Calculated properties

Formula & Symmetry & System & Functional & Remark & Result \\
\hline
Eu2HfN3 & P-3m1 & (10-12) surface & DFT-r2SCAN & on (10−12) & barrier to splitting gaseous NH3 in r2SCAN 0.00 eV \\
Sc$_{4}$As$_{3}$Se & P$\bar{6}$m2 & (10$\bar{1}$0) surface plane & DFT-r2SCAN & on the As side of (10−10), with the saddle 0.33 eV below the gas & barrier to splitting gaseous NH3 in r2SCAN 0.00 eV \\
CeCoSn$_{2}$ & P2$_{1}$/m & (111) surface plane & DFT-r2SCAN & on (111), N next to Ce, H to Ce and Co & barrier to splitting gaseous NH3 in r2SCAN 0.28 eV; barrier to splitting adsorbed NH3 in r2SCAN 1.26 eV; transition-state energy for splitting NH3 in r2SCAN 0.28 eV \\
LiSrAs & Pnma & (210) surface plane & DFT-r2SCAN & on (210), with the saddle 0.07 eV below the gas & barrier to splitting gaseous NH3 in r2SCAN 0.00 eV \\